Computed values

NbTa5 (P2/m, #10)
functional: RPBE
density of states at the Fermi level: 1.248 states/eV per atom

LaCuOSe (lanthanum copper oxyselenide) (P4/nmm, #129), ε_biax = -2.4% in the (001) plane, all other strains zero
functional: GW (G0W0@PBE)
calculated smallest direct gap: 2.663 eV
measured: unstrained LaCuOSe (ZrCuSiAs type, P4/nmm): band gap 2.8 eV

MoSi3C4 (Cm, #8), -3% uniaxial deformation along [001], cell otherwise fixed
functional: MACE-MPA-0 (machine-learned potential)
energy relative to the unstrained cell: 10.46 meV/atom
uniaxial stress, positive in tension: -10.30 GPa

AlInAs2 (P4/mmm, #123)
functional: r²SCAN+rVV10
density of states within about 0.2 eV of the Fermi level: 0.487 states/eV per atom
mean Fermi velocity: 6.446 10⁵ m/s

PtVS2Se2 (P-3m1, #164), biaxially strained by -0.8% in the (0001) plane
functional: vdW-DF-cx
net magnetic moment: 0.19 μB per atom

γ-Si3N4 (Fd-3m)
functional: DFT (PBE)
calculated smallest direct gap: 3.468 eV
measured: band gap 5.05 eV (γ, spinel, direct)

SnO (stannous oxide), 2D sheet
functional: DFT (PBE)
calculated smallest direct gap: 3.252 eV

SnGe2O6 (C222)
functional: rigid-ion Morse (force field)
remark: without LO-TO splitting
highest zone-center phonon frequency: 1036 cm⁻¹

InF3 (indium(III) fluoride) (Pnma, #62)
functional: DFT (PBEsol)
remark: doubtful
hole mass (harmonic mean over directions): 4.808 m_e

dyscrasite (Ag3Sb) (Pmm2, #25), biaxially strained by -0.5% in the (001) plane
functional: DFT (PBEsol)
longest distance from Sb to its first shell of neighbours: 3.137 Å
strain normal to the (001) plane: 0.626 %

NiPdCoFe (Pmmm, #47), uniaxial [010] strain of -1.5%
functional: DFT (PBEsol)
density of states within about 0.2 eV of the Fermi level: 0.746 states/eV per atom
spin polarisation near the Fermi level: -61.98 %
largest spin moment on one atom: 2.903 μB
energy relative to the unstrained cell: 1.261 meV/atom
uniaxial stress, positive in tension: -2.169 GPa

CdSnO3 (cadmium metastannate) (C2/m, #12), uniaxial [010] strain of -1.2%
functional: MACE-MPA-0 (machine-learned potential)
energy relative to the unstrained cell: 1.029 meV/atom
uniaxial stress, positive in tension: -1.962 GPa

Ge2ZrTiO6 (Pmm2)
functional: LAK
calculated band gap: 1.96 eV

GeSnC2 (P-6m2, #187)
functional: DFT-LDA
formation energy: 1.23 eV per atom

Bi4O3Se3 (C2)
functional: r²SCAN+D3(BJ)-ATM
hole mass (harmonic mean over directions): 0.657 m_e

InGaTe2 (I222)
functional: vdW-DF-cx
remark: doubtful: the gap is so narrow that the bands may be crossed or inverted
calculated band gap: 0.07 eV